Calculated properties

trigonal SrMoF6 (P312, trigonal) by BEEF-vdW => volume 18 Å³ per atom
rhombohedral Si4As7N (R3, rhombohedral) by DFT-HSE06 => volume 17 Å³ per atom
tetragonal Al2B3N5 (I-4m2, tetragonal), under biaxial strain of -1% in the (100) plane by DFT-PBEsol => volume 7 Å³ per atom
HfZrV2Ge2 (I4mm) by r2SCAN+SOC => volume 17 Å³ per atom